Calculated properties

Crystal, Case, Theory, Remark, Result
SiMe3(NMe2) adsorbed on β-Si3N4(0001) with 6.0 NH2 and 6.0 NH per nm², "non-dissociative adsorption, θ = 0.67 nm⁻²", RPA+rSE@PBEsol//r2SCAN+rVV10, not checked against measurements, adsorption energy (negative if bound) -0.49 eV
Pca2₁ Hf0.5Zr0.5O2 with 6.25% Ge on the cation sites, "(111) epitaxial film, biaxial strain of +1%, alloy modelled by one Hf15Zr15Ge2O64 SQS, spatially uniform switching via a tetragonal structure", r2SCAN+rVV10, not checked against measurements; the tetragonal structure is distorted, "polarisation switching barrier 32.1 meV per formula unit; relative energy of the reversed state (initial state = 0, dopants not redistributed) 13.7 meV per formula unit; Ps along c (ΔP/2) 41.8 μC/cm²; out-of-plane component of the spontaneous polarization (Ps) 24.1 μC/cm²"
"homoepitaxial Ru adatom at the A step of Ru(0001) (square microfacet, Cu in every third edge site)", -, r2SCAN+rVV10, this method missed its lab check on barriers; the slab's magnetism may be an artefact; the added element's arrangement is assumed, "Ed for hopping along the lower side of the step edge 1.337 eV; activation energy for hopping down over the step edge, starting at the upper edge 0.867 eV; step-descent barrier by exchange, from the upper step edge 0.425 eV"
splitting of chemisorbed SiH3F into adsorbed SiH3 and a fluorine adatom on Si-terminated Mo3Si(110), -, harmonic transition-state theory on r2SCAN+rVV10//rev-vdW-DF2, the same calculation in rev-vdW-DF2 missed its lab check on barriers, "log10(kf/s⁻¹) at 200 °C 7.0; log10(kf/s⁻¹) at 300 °C 8.0; log10(kf/s⁻¹) at 400 °C 8.7; lg(k_rev/s⁻¹) at 300 °C, site-normalised, unit coverages 9.9; log10 of the reactive sticking coefficient at 300 °C 0.0"
"Al-doped, O-deficient Pca2_1 ZrO2 with Al on 6.25% of cation sites and O vacancies on 1.56% (charge-compensating) plus 1.56% (uncompensated) of the O sites", "cell and ions relaxed to zero stress, single Zr30Al2O62 SQS cell, single-domain state, 1 along the long axis, 3 along P measured from the fluorite phase", r2SCAN+rVV10, not checked against measurements, elastic stiffness constant C11 314 GPa; elastic stiffness constant C22 374 GPa; elastic stiffness constant C33 369 GPa; elastic stiffness constant C23 124 GPa; elastic stiffness constant C13 92 GPa; elastic stiffness constant C12 126 GPa
gas-phase dissociative ionization e⁻ + SnH3(SMe) → SnH2(SMe) + H⁺ + 2 e⁻, -, PBE0-D3(BJ)//ωB97X-D3(BJ), not checked against measurements, 0 K thermochemical threshold energy 16.59 eV
cyclo[C(CH3)CH2CH2CH2CH] adsorbed on Si-terminated ZrSi2(021) (axes c < a < b), -, rev-vdW-DF2, this method missed its lab check on binding energies, "adsorption Gibbs free energy ΔG_ads(T, p) at T = 200 °C and p = 10 Pa, harmonic approximation 0.30 eV; adsorption Gibbs free energy ΔG_ads(T, p) at T = 300 °C and p = 10 Pa, harmonic approximation 0.58 eV; adsorption Gibbs free energy ΔG_ads(T, p) at T = 400 °C and p = 10 Pa, harmonic approximation 0.86 eV"
amorphous InGaZnO4 (a-InGaZnO4), "O atom (bonded to 3 In; 2.87 Å from the defect) at an O vacancy holding two H (charge 0; as two H on metals; the missing O was bonded to 2 In and 1 Ga; nearest metals In at 2.0 Å, Ga at 2.0 Å, In at 2.9 Å, Ga at 3.6 Å and Ga at 3.9 Å)", r²SCAN, not checked against measurements; a learned potential made the glass; includes a lasting rearrangement of the glass; with the core hole its sign may differ, "ΔEB(O 1s, initial state) with respect to the pristine-film O average -0.28 eV; initial-state ΔBE(O 1s) vs. the same atom without the defect 0.24 eV"